r²SCAN run on CsCl-type AgLa (211) finished: surface energy per unit area = 0.89 J/m^2
r²SCAN run on Al5BaNi2 (013) (space group Immm), spin-unpolarized finished: surface energy per unit area = 1.32 J/m^2
r²SCAN run on Eu2H5 (111) (space group I41/amd) finished: surface energy per unit area = 0.70 J/m^2
r²SCAN run on Nb4O15Ra5 (01-12) (space group P-3m1) finished: surface energy per unit area = 0.77 J/m^2